Simulation summary

W at the Σ5 (001) twist grain boundary in fcc Ir, substituting for Ir, 1.35 solute atoms per nm² | DFT (r2SCAN) | smallest distance between an tungsten atom and any iridium atom 2.63 Å | W solute Bader net charge 1.38 e | GB expansion along the plane normal, referenced to the clean GB 0.00 Å
a-In–Ga–Zn–O with cation ratio In:Ga:Zn = 1:3:2, O atom (bonded to 1 In, 1 Ga and 1 Zn; 2.22 Å from the defect) at interstitial H (charge -1; as a hydroxyl; nearest metals Ga at 2.4 Å, Ga at 2.7 Å, Ga at 2.7 Å, Zn at 2.7 Å and Zn at 2.7 Å) | DFT (r2SCAN) (remark: such values missed their lab check; a learned potential made the glass; metals trap two of the electrons, and in HSE06 such forms are almost never as stable as charge +1; includes a lasting rearrangement of the glass; the sign means little, as η is near 1) | NQCC C_Q for ¹⁷O -3.53 MHz | asymmetry parameter of the nuclear quadrupole interaction 0.95